## borosilicate glass with an atomic ratio B:Si = 4:15 (modeled as Si30B8O72), reaction Si-O + HF → Si-F + H-O of one molecule with one Si-O bond, pre-reaction complex at one 1.63 Å bond chosen for a low-energy transition state, attacked Si bonded to 4 O, leaving O bonded to 2 Si, Si–O–Si angle 133°
r2SCAN+rVV10 results
remark: the glass is a bond-switching model
attacked-Si Bader charge: 3.27 e
Bader charge of the leaving oxygen: -1.62 e
atoms-in-molecules (AIM) net charge of the molecule's fluorine: -0.80 e
transferred-H Bader charge: 0.76 e

## reaction Ti(CH3NCH2)* → Ti* + CH3NCH2* on Si-terminated C49-TiSi2(021) (axes a < c < b)
r2SCAN+rVV10//rev-vdW-DF2 results
remark: the same calculation in rev-vdW-DF2 missed its lab check; the surface itself rearranges
reaction barrier measured from the adsorbed reactant: 1.26 eV

## adsorbate layer of CH3C on TaSi2(10-12) with Si termination, in-plane cell area 1.53 nm²
rev-vdW-DF2 results
remark: the surface itself rearranges
work function at a coverage of 10.5 per nm²: 3.42 eV
Δq_Bader per adsorbate (mean, negative for electron gain) at 10.5 nm⁻²: -1.58 e

## cubic ScAl3 (Pm-3m), Al vacancy
PBEsol results
remark: the same calculation in r2SCAN missed its lab check on diffusion in compounds
effective energy of formation of the defect at 300 °C, stoichiometric crystal: 1.29 eV

## clean TiN (100) facet, reaction iPrOH → C3H7O* + H* (by C-H scission, with the H going to the surface's N; iPrOH = isopropanol), 1.16 nm² periodic slab, gas held at 10 Pa
transition-state theory on optB88-vdW//r2SCAN+rVV10 results
remark: r2SCAN+rVV10 missed its lab check on sticking probabilities; its electronic state is in doubt; with estimated vibrations
log10 of the forward rate constant from the adsorbed state (s⁻¹) at 250 °C: 1.4

## cubic Mo3Si (Pm-3n), randomly placed Mo atoms on Si sites, concentration 25% on the silicon sublattice, 6.2 per 100 sites overall, frozen ions, orientationally averaged
LDA + Kubo-Greenwood on PBEsol geometries results
remark: not checked against measurements
ρ_res: 71.1 micro-ohm cm
residual electrical resistivity normalized by defect concentration: 11 μΩ cm per % of sites

## monoclinic (P21/c) Hf0.5Zr0.5O2 with B on 6.25% of the cation sites and compensating vacancies on 1.56% of the O sites, stress-free, one quasi-random Hf15Zr15B2O63 cell
HSE06 results
remark: not checked against measurements
average high-frequency dielectric constant ε_∞: 4.25

## cubic Al (Fm-3m), cleavage through a sheet of Zn on Al sites in the (111) plane, Zn in the uncleaved crystal, Zn areal density 3.63 nm⁻², i.e. 1 per 4 primitive 2D cells, uncharged cell, interlayer spacing 2.30 Å at the cut
r2SCAN results
Bader charge on Zn: -0.60 e
nearest Zn–Al separation: 2.809 Å
length increase ΔL perpendicular to the sheet: -0.01 Å